DFT results

| formula | system | functional | remark | result |
|---|---|---|---|---|
| amorphous InGaZnO4 | O atom (neighbours Ga at 1.85 Å (which has 4 O), Zn at 1.87 Å (3 O), In at 2.27 Å (6 O), In at 2.39 Å (6 O); 3.02 Å from the defect) at an O vacancy (charge 0; the missing O was bonded to 2 Ga and 1 Zn; nearest metals Ga at 1.6 Å, Ga at 1.6 Å, Zn at 2.0 Å, Zn at 3.8 Å and In at 3.8 Å), 1 eV broadening, energy scale calibrated to ZnO's measured peak | r2SCAN with a full core hole | not checked against measurements; a learned potential made the glass | O K-edge absorption intensity at the top of peak 1 of 5 (as a cross section) 0.95 Mb; cross section at the 2nd of 5 maxima in the O K-edge NEXAFS 0.87 Mb; O K-edge XANES peak cross-section (peak 3 of 5) 0.70 Mb; σ_peak (O K-edge, peak 4 of 5) 0.36 Mb; σ_peak (O K-edge, peak 5 of 5) 0.38 Mb |
| amorphous SiO₂ with 4.1 OH groups/nm² | surface O atom (bonded to Si, and to Si of the adsorbate; 0.5 Å below the adsorbate-free surface's top heavy atom) beside the adsorbed product of the step O-H* + Si(nPr)(OMe)3 → O-Si(nPr)(OMe)2* + MeOH, 0.69 nm⁻² coverage | r2SCAN+rVV10 | one small patch, and a learned potential made the glass; the surface is metastable, as it has a lower form; the product may have lower forms | internuclear distance of the oxygen-silicon bond 1.61 angstrom; O(surface)-Si(adsorbate) bond distance 1.62 angstrom |